DFT results

Calculations on a surface O atom (bonded to H and Zn, and to Ti of the adsorbate; 0.7 Å above the adsorbate-free surface's top heavy atom) beside the adsorbed product of the step O-H* + Ti(OiPr)4 → O-Ti(OiPr)3* + iPrOH on hydroxyl-terminated wurtzite ZnO(0001) with bridging OH at a surface density of 5.6 nm⁻² (0.92 nm⁻² coverage) with r²SCAN ΔSCF on r²SCAN+rVV10 geometries (remark: its lab check passed, but had no case like this; the slab has an unscreened polarization field; the product may have lower forms) yield a screening component of the substrate-referenced oxygen 1s binding-energy shift of 1.06 eV.